Simulation summary

| Crystal | Symmetry | System | Functional | Result | lab value |
|---|---|---|---|---|---|
| Ir3SrTe6 | No. 162 | neutral Sr-site vacancy (V_Sr) | DFT (r2SCAN) | change of the net moment by a vacancy 0.00 μB | - |
| ordered Mg0.2Cd0.8O | No. 12 | (31-2) face | DFT (r2SCAN) | ionization potential 5.0 eV | - |
| Pd16Zr6Ge7 | No. 225 | C at an interstitial site (C_i) | DFT (r2SCAN) | binding energy of one added C atom 1.74 eV; volume that one added C atom takes up -1.1 Å³; change of the cell's net moment with one C atom added 0.00 μB | - |
| InRu2Th2 | No. 65 | - | DFT (PBEsol) | energy of formation -0.5 eV per atom | - |
| Gd2S3-type scandium sesquioxide | No. 62 | - | hybrid DFT (HSE06) | computed least direct gap 3.97 eV | Sc2O3 (Ia-3): band gap 5.7 eV |
| ordered Mg0.5Cd0.5As2 | No. 7 | - | DFT (r2SCAN) | volume 27 Å³ per atom | - |
| NbSr2O4 | No. 64 | (010) face, slab: large | RPBE | adsorption energy of H by RPBE -0.61 eV | - |
| Ti2Au3LiO6 | No. 12 | - | DFT (r2SCAN) | net moment 0.0 μB per atom | - |
| In6AsP5 | No. 21 | (031) face | r2SCAN+rVV10 | ionization potential 5.4 eV | - |
| Ni38TeO40 | No. 8 | neutral Ni-site vacancy (V_Ni), Ni-rich | r2SCAN+U | defect formation energy 1.1 eV | - |
| V3Ca3Sr2O13 | No. 2 | - | r2SCAN+U | computed least direct gap 2.63 eV | - |
| Ir3Tb2Si | No. 194 | (10-12) face | DFT (r2SCAN) | surface energy 1.6 J/m² | - |